When wurtzite AlN with Zr on 6.25% of the cation sites and compensating vacancies on 2.08% of the cation sites ((0001) film at +2% biaxial strain, one quasi-random Al44Zr3N48 cell) is calculated with r²SCAN (remark: not checked against measurements), the longitudinal acoustic velocity along c (open circuit) is 9.77 km s⁻¹.